Calculated properties

Crystal  Symmetry  System  Functional  Remark  Result
monoclinic Hf3S4Te2  C2/m, monoclinic  +2% (100) biaxial strain  HSE06+D3(BJ)  -  V/N 25.1 Å3/atom
trigonal CdZn5S4Se2  P3m1, trigonal  shear strain of +4.5% between the [0001] and [11-20] directions  DFT (PBEsol)  -  total (electronic + ionic) dielectric constant 9.7
cubic K2PbZnF6  Fm-3m, cubic  -  DD-r2SCANH  -  computed lowest direct bandgap 8.450 eV
tetragonal Al5P2As3  I-4m2, tetragonal  +2% (110) biaxial strain  HSE06 hybrid DFT  -  computed bandgap energy 1.89 eV
kesterite Ag2ZnSnTe4  -  +0.75% (001) biaxial strain  evGW0@r2SCAN  -  computed bandgap energy 0.80 eV
tetragonal Cs2ZnF5  P4/mmm, tetragonal  +2% biaxial (001) strain at constant perpendicular cell length  DFT-LDA  -  min. optical phonon freq. at Γ (imag. as negative) 62.18 cm^-1
monoclinic BaSrAu  P2/m, monoclinic  -  HSE06 hybrid DFT  -  computed bandgap energy 0.00 eV
trigonal CdHg2STe2  P3m1, trigonal  in the unit cell of MgHg2STe2  r2SCAN meta-GGA  -  average nearest-neighbour interatomic distance 2.683 angstrom; average Cd-site bond length (4 nearest neighbors) 2.683 angstrom
Cs2K2Cd4AsP3  Cm  -  r2SCAN+D3(BJ)-ATM  -  E_form -0.48 eV/atom
TaPdRhAl  I4/mmm  -  DFT (PBEsol)  -  incompressibility 221 GPa
rhombohedral NaInO2 (sodium indate)  R-3m, rhombohedral  -  mBJ  -  electron effective mass m* 0.43 m_e
Mg5ZnO6  P-3m1  at 5 GPa  PET-MAD-S 1.6+D3(BJ) (machine-learned potential)  -  average lattice thermal conductivity at room temperature 21.85 W/(m K); lattice thermal conductivity perpendicular to the c axis at room temperature 25.89 W/(m K); κ_ph ∥ c at room temperature 13.78 W/(m K); isotopically pure lattice thermal conductivity κ_pure at room temperature, averaged over x, y and z 23.83 W/(m K)
tetragonal Hf3RuZn2  P4/mmm, tetragonal  -  DFT (PBEsol)  without LO-TO splitting  highest-frequency Γ mode without LO–TO splitting 185 cm^-1
high-temperature barium germanate  -  -  rigid-ion Morse (force field)  -  V/N 17.6 Å3/atom
tetragonal YNbGe  P4/nmm, tetragonal  -  r2SCAN meta-GGA  -  V/N 21.2 Å3/atom
TiMo3S6Te2  P3m1  -1.5% biaxial strain in the (0001) plane  HSE06+D3(BJ)  -  computed bandgap energy 0.00 eV